[DFT (r2SCAN)] F solute at the Σ5 (310)[001] STGB in bcc W, interstitial occupancy, solute areal density of 3.15×10¹⁴ cm⁻²: minimum F-W distance = 2.12 Å, F solute Bader net charge = -0.83 e, GB expansion along the plane normal, referenced to the clean GB = 0.12 Å